{"formula": "MnZnCd2In3", "sg": "C2/m, No. 12", "xc": "DFT-r2SCAN", "spin polarisation near the Fermi level [%]": -10.37, "largest spin moment on one atom [μB]": 4.111}
{"formula": "YAuSnS3", "sg": "Cmcm", "xc": "DFT-r2SCAN", "hole mass (harmonic mean over directions) [m_e]": 0.354}
{"formula": "Co7Ni", "sg": "Fm-3m, No. 225", "xc": "DFT-PBEsol", "density of states within about 0.2 eV of the Fermi level [states/eV per atom]": 1.143, "spin polarisation near the Fermi level [%]": -74.88, "shear modulus (Hill average) [GPa]": 104.2, "Young's modulus (Hill average) [GPa]": 271.8, "elastic constant C11 [GPa]": 304.7, "elastic constant C12 [GPa]": 195.6}
{"formula": "ordered Hg0.6Cd0.4S", "sg": "R3m, No. 160", "case": "cell parameters taken from Pb3Cd2S5", "xc": "DFT-HSE06", "computed band gap [eV]": 0.67}